compound & case & method & remark & quadrupole coupling C_Q of ¹⁷O [MHz] & field-gradient asymmetry η \\
\hline
underdense amorphous InGaZnO$_4$ of density 4.75 g/cm³ & O atom (bonded to 2 In and 2 Ga; 3.16 Å from the defect) at interstitial H (charge -1; as H on metal; nearest metals Ga at 1.6 Å, In at 2.6 Å, Zn at 2.7 Å, In at 3.4 Å and Ga at 3.6 Å) & r²SCAN & such values missed their lab check; a learned potential made the glass; usually not the lowest form at this charge; the sign means little, as η is near 1 & 3.66 & 0.91 \\